Calculated properties

[DFT (r2SCAN)] H interstitial near the interface between Al2O3 and In-terminated InP(001), 9.1 Å into the InP from interface 1, the upper cation-terminated (001) face of InP against Al2O3, bonded to 1 P at charge +1, bonded to 1 In at charge -1, Fermi level at the VBM of InP, against H2 molecules (remark: one site in one model; its depth differs with its charge; not checked against measurements): E_f (q = -1) = 2.39 eV